Simulation summary

HISS gives Cd2InTaO6 [R3] (on the lattice of Mn2InTaO6) a calculated smallest direct gap of 5.163 eV.

mBJ predicts that Cu2InGaS4 [I-42m, no. 121] (at 1.5 GPa) has an effective mass of electrons of 0.23 m₀.